Calculated properties

NaErO2 (R-3m), temp. 300 K by DFT (r2SCAN) => third- to second-order force ratio F3/F2 in percent at classical thermal displacements 18, four-phonon share of heat-carrying phonon scattering in per cent 9, off-diagonal contribution to lattice thermal conductivity in percent 2
CaMnO3 (Pnma), temp. 300 K by r2SCAN+U => third- to second-order force ratio F3/F2 in percent at classical thermal displacements 14, four-phonon share of heat-carrying phonon scattering in per cent 7, off-diagonal contribution to lattice thermal conductivity in percent 8
RbVBr3 (P6_3cm), temp. 300 K by r2SCAN+U+rVV10 => third- to second-order force ratio F3/F2 in percent at classical thermal displacements 25, four-phonon share of heat-carrying phonon scattering in per cent 23, off-diagonal contribution to lattice thermal conductivity in percent 25
BaMnO3 (P63cm), at 300 K by r2SCAN+U => third- to second-order force ratio F3/F2 in percent at classical thermal displacements 15, four-phonon share of heat-carrying phonon scattering in per cent 13, off-diagonal contribution to lattice thermal conductivity in percent 5
congolite (Fe3B7O13Cl), temp. 300 K by r2SCAN+U => third- to second-order force ratio F3/F2 in percent at classical thermal displacements 11, four-phonon share of heat-carrying phonon scattering in per cent 4, off-diagonal contribution to lattice thermal conductivity in percent 6
cubic CsK2Sb, temp. 300 K by r2SCAN+rVV10 => third- to second-order force ratio F3/F2 in percent at classical thermal displacements 23, four-phonon share of heat-carrying phonon scattering in per cent 20, off-diagonal contribution to lattice thermal conductivity in percent 15
SrB2S4 (P2_1/c), temp. 600 K by DFT (r2SCAN) => third- to second-order force ratio F3/F2 in percent at classical thermal displacements 21, four-phonon share of heat-carrying phonon scattering in per cent 14, off-diagonal contribution to lattice thermal conductivity in percent 30
half-Heusler LiZnAs, temp. 300 K by DFT (r2SCAN) => third- to second-order force ratio F3/F2 in percent at classical thermal displacements 24, four-phonon share of heat-carrying phonon scattering in per cent 9, off-diagonal contribution to lattice thermal conductivity in percent 1
MoO3 (P6_3), temp. 300 K by DFT (r2SCAN) => third- to second-order force ratio F3/F2 in percent at classical thermal displacements 14, four-phonon share of heat-carrying phonon scattering in per cent 5, off-diagonal contribution to lattice thermal conductivity in percent 3
CaY2Se4 (Imma), at 300 K by r2SCAN+rVV10 => third- to second-order force ratio F3/F2 in percent at classical thermal displacements 19, four-phonon share of heat-carrying phonon scattering in per cent 6, off-diagonal contribution to lattice thermal conductivity in percent 4
Zn2SiSe4 (I-42m), at 300 K by DFT (r2SCAN) => third- to second-order force ratio F3/F2 in percent at classical thermal displacements 17, four-phonon share of heat-carrying phonon scattering in per cent 9, off-diagonal contribution to lattice thermal conductivity in percent 1
La2GaN3 (C2/c), temp. 600 K by DFT (r2SCAN) => third- to second-order force ratio F3/F2 in percent at classical thermal displacements 21, four-phonon share of heat-carrying phonon scattering in per cent 15, off-diagonal contribution to lattice thermal conductivity in percent 36
Ba2CaIrO6 (Fm-3m), at 300 K by DFT (r2SCAN) => third- to second-order force ratio F3/F2 in percent at classical thermal displacements 17, four-phonon share of heat-carrying phonon scattering in per cent 35, off-diagonal contribution to lattice thermal conductivity in percent 8
Cs2V4O9 (P4_2/m), temp. 300 K by r2SCAN+U => third- to second-order force ratio F3/F2 in percent at classical thermal displacements 16, four-phonon share of heat-carrying phonon scattering in per cent 19, off-diagonal contribution to lattice thermal conductivity in percent 18
BeSnAsP (Cc), temp. 600 K by DFT (r2SCAN) => third- to second-order force ratio F3/F2 in percent at classical thermal displacements 23, four-phonon share of heat-carrying phonon scattering in per cent 12, off-diagonal contribution to lattice thermal conductivity in percent 1
NbIrSn (F-43m), at 300 K by DFT (r2SCAN) => third- to second-order force ratio F3/F2 in percent at classical thermal displacements 12, four-phonon share of heat-carrying phonon scattering in per cent 4, off-diagonal contribution to lattice thermal conductivity in percent 0.00
Cu6ZrWS8 (F-43m), at 300 K by DFT (r2SCAN) => third- to second-order force ratio F3/F2 in percent at classical thermal displacements 18, four-phonon share of heat-carrying phonon scattering in per cent 12, off-diagonal contribution to lattice thermal conductivity in percent 6
FeAlTeO6 (P-31c), temp. 300 K by r2SCAN+U => third- to second-order force ratio F3/F2 in percent at classical thermal displacements 12, four-phonon share of heat-carrying phonon scattering in per cent 3, off-diagonal contribution to lattice thermal conductivity in percent 3
Bi3InSe6 (R3m), temp. 300 K by r2SCAN+rVV10 => third- to second-order force ratio F3/F2 in percent at classical thermal displacements 20, four-phonon share of heat-carrying phonon scattering in per cent 11, off-diagonal contribution to lattice thermal conductivity in percent 17
PdSi4P4 (P1), at 300 K by DFT (r2SCAN) => third- to second-order force ratio F3/F2 in percent at classical thermal displacements 16, four-phonon share of heat-carrying phonon scattering in per cent 3, off-diagonal contribution to lattice thermal conductivity in percent 1
Sr6Te3Se2S (C2/m), temp. 300 K by r2SCAN+rVV10 => third- to second-order force ratio F3/F2 in percent at classical thermal displacements 19, four-phonon share of heat-carrying phonon scattering in per cent 10, off-diagonal contribution to lattice thermal conductivity in percent 4
Cr2Al (I4/mmm), temp. 300 K by DFT (r2SCAN) => third- to second-order force ratio F3/F2 in percent at classical thermal displacements 11, four-phonon share of heat-carrying phonon scattering in per cent 7, off-diagonal contribution to lattice thermal conductivity in percent 0.00
AgAlGeTe4 (I-4), temp. 300 K by r2SCAN+rVV10 => third- to second-order force ratio F3/F2 in percent at classical thermal displacements 20, four-phonon share of heat-carrying phonon scattering in per cent 13, off-diagonal contribution to lattice thermal conductivity in percent 2
SrTiGe2O7 (C2), temp. 600 K by DFT (r2SCAN) => third- to second-order force ratio F3/F2 in percent at classical thermal displacements 21, four-phonon share of heat-carrying phonon scattering in per cent 18, off-diagonal contribution to lattice thermal conductivity in percent 34
Mg2ZnF6 (Pnnm), temp. 300 K by DFT (r2SCAN) => third- to second-order force ratio F3/F2 in percent at classical thermal displacements 20, four-phonon share of heat-carrying phonon scattering in per cent 6, off-diagonal contribution to lattice thermal conductivity in percent 9
Lu2Ti2O7 (C2/m), at 300 K by DFT (r2SCAN) => third- to second-order force ratio F3/F2 in percent at classical thermal displacements 15, four-phonon share of heat-carrying phonon scattering in per cent 10, off-diagonal contribution to lattice thermal conductivity in percent 6
Sr2DyRuO6 (P21/c), at 300 K by DFT (r2SCAN) => third- to second-order force ratio F3/F2 in percent at classical thermal displacements 15, four-phonon share of heat-carrying phonon scattering in per cent 9, off-diagonal contribution to lattice thermal conductivity in percent 13
Ba2CaGa2As4 (C2/m), temp. 300 K by r2SCAN+rVV10 => third- to second-order force ratio F3/F2 in percent at classical thermal displacements 21, four-phonon share of heat-carrying phonon scattering in per cent 5, off-diagonal contribution to lattice thermal conductivity in percent 5
Li3NbO4 (Pmn21), at 300 K by DFT (r2SCAN) => third- to second-order force ratio F3/F2 in percent at classical thermal displacements 17, four-phonon share of heat-carrying phonon scattering in per cent 5, off-diagonal contribution to lattice thermal conductivity in percent 3
Ni7PtSi8 (P-1), at 300 K by DFT (r2SCAN) => third- to second-order force ratio F3/F2 in percent at classical thermal displacements 17, four-phonon share of heat-carrying phonon scattering in per cent 2
Li4Ga3Si3O12Cl (P-43n), temp. 600 K by DFT (r2SCAN) => third- to second-order force ratio F3/F2 in percent at classical thermal displacements 21, four-phonon share of heat-carrying phonon scattering in per cent 12, off-diagonal contribution to lattice thermal conductivity in percent 16
As2S5 (C2/c), temp. 300 K by r2SCAN+rVV10 => third- to second-order force ratio F3/F2 in percent at classical thermal displacements 17, four-phonon share of heat-carrying phonon scattering in per cent 17, off-diagonal contribution to lattice thermal conductivity in percent 17